Simulation summary

| crystal | case | functional | remark | result |
|---|---|---|---|---|
| an O vacancy holding one H in amorphous Sn-Zn oxide (Sn:Zn = 1:2) | 12 sampled sites that can trap electrons, Fermi level at the conduction band minimum | DD-PBE0 | a learned potential made the glass; not checked against measurements | site fraction with stable q = +1 75 %; site fraction with stable q = -1 25 % |
| H_O (one H on an O site) in amorphous Al-Sn-Zn oxide with Al:Sn:Zn = 1:2:4 | 6 sampled sites that can trap electrons, Fermi level at the conduction band minimum | r²SCAN | a learned potential made the glass; not checked against measurements | site fraction with stable q = +1 100 % |
| single H trapped at an O vacancy in amorphous Ga–Sn–O with an Ga:Sn cation ratio of 1:1 | 6 sampled sites that can trap electrons, Fermi level at the conduction band minimum | r²SCAN | a learned potential made the glass; not checked against measurements | site fraction with stable q = +1 100 % |
| interstitial H in amorphous In-Ti oxide (In:Ti = 5:1) | 18 sampled sites that can trap electrons, Fermi level at the conduction band minimum | DD-PBE0 | a learned potential made the glass; not checked against measurements; single trapped electrons weren't searched, and may be lower in hybrids | site fraction with stable q = +1 100 % |